Simulation summary

| crystal | symmetry | method | mean Bader effective charge Q_B of Zr [e] | mean Bader effective charge Q_B of Ti [e] | mean Bader effective charge Q_B of Ru [e] |
|---|---|---|---|---|---|
| Zr₂TiRu₃ intermetallic | P4/mmm | DFT-r2SCAN | 1.54 | 1.45 | -1.51 |